Calculated properties

Within r2SCAN+rVV10, PH3 adsorbed on bare tetragonal SrTiO3(001), SrO-ended (coverage 0.83 per nm², intact) (remark: the real surface's reconstruction is left out) is found to have a length of the shortest adsorbate-to-surface P-Sr bond of 3.31 Å and a largest change in d(P–H) from the free to the adsorbed molecule of 0.011 Å.